Task: estimate the r2SCAN+rVV10 result for NaTlBeCl4 [P21/m, No. 11].
Answer: distance between the nearest beryllium and chlorine atoms 2.01 angstrom, distance between the nearest sodium and chlorine atoms 2.74 angstrom and distance between the nearest thallium and chlorine atoms 3.12 angstrom